Computed values

amorphous Al2O3 with 7.2 OH per nm², reaction O-H* + Mo(PhEt)2 → O-Mo(PhEt)(PhEt·H)* (Mo(PhEt)2 = bis(ethylbenzene)molybdenum) at a full inhibitor layer of acetic acid (bound by AcOH + OH* → C2H3O2* + H2O; 5.4 per nm²), less one molecule per cell,, 1.11 nm² cell by r2SCAN+rVV10 (remark: a surface atom is drawn up, over an unknown barrier; an unconfirmed saddle; one patch of a glass that a learned potential made; the reference layer relaxed to a lower form; the slab has a lower form) => TS bond length of the reacting H–C pair 1.36 Å, TS bond length of the reacting Mo–O pair 2.07 Å, TS bond length of the reacting O–H pair 1.28 Å, TS bond length of the reacting Mo–C pair 3.25 Å